DFT results

Crystal & Symmetry & System & Theory & Remark & Result \\
\hline
ordered Sc$_{0.5}$Al$_{0.5}$N (11$\bar{2}$0) & P$\bar{6}$m2, hexagonal & 7.0 Å thick & LDA & - & average nearest-neighbor distance ⟨d$_{NN}$⟩ 1.945 Å; extent of the slab's atomic coordinates along the surface normal 5.489 Å; shortest interatomic distance d$_{min}$ 1.843 Å \\
In$_5$AlP$_4$As$_2$ & P3m1, trigonal & neutral In$_{\mathrm{i}}$ center, 36-atom supercell, referenced to the pure elements & WC & doubtful: it includes the strain energy of another functional's geometry & energy of formation 2.22 eV \\
Cd$_2$ZnTe$_3$ & P3m1, trigonal & - & PBE & - & calculated E$_g$ 0.57 eV \\
AlB2-type hafnium diboride & P6/mmm, hexagonal & at a (0001) biaxial strain of +1.6% & PBE & - & average DOS within approximately ±0.4 eV of the Fermi level 0.089 states/eV per atom \\
CoPd$_2$Ni (110) & Pmm2, orthorhombic & 10.6 Å thick & r2SCAN & - & work function Φ 4.91 eV \\
TaSiC$_2$ (10$\bar{1}$0) & P6$_3$mc, hexagonal & 8.3 Å thick & PBEsol & - & γ$_{surf}$ 1.84 J/m² \\
InAlGaAs$_3$ (110) & C222$_1$, orthorhombic & 16.5 Å thick & r2SCAN & - & calculated smallest valence-to-conduction band gap at the same k-point 0.543 eV \\
Co2Cu2Al & Imm2 & - & PBEsol & - & a 2.641 Å; length of lattice vector b 3.321 Å; unit-cell edge length c 13.03 Å; volumetric mass density 7.900 g cm⁻³; average nearest-neighbor distance ⟨d$_{NN}$⟩ 2.466 Å; shortest interatomic distance d$_{min}$ 2.429 Å \\
ilmenite lithium niobate (10$\bar{1}$1) & - & 4.3 Å thick & vdW-DF2 & doubtful: it includes the strain energy of another functional's geometry & γ$_{surf}$ 0.90 J/m² \\
ordered W$_{0.25}$Mo$_{0.75}$Se$_2$ & Pmm2, orthorhombic & Fe$_{\mathrm{Mo}}$ center (site 2 of 3), 1 out of 6 & PBE0 & - & calculated largest spacing between adjacent energy levels near the Fermi level 1.078 eV; calculated electronic gap between occupied and empty levels 1.078 eV; net spin magnetization integrated over the cell 2 μB; highest spin moment of any atom 3.057 μB \\
Ga3Al2P4As & Cm & (010) surface, 5.8 Å film & HSE06@PBE & - & electron affinity (EA) 4.81 eV \\
AlGaN2 & P4/mmm & - & PBEsol & - & mean atomic volume 8.9 A^3/atom \\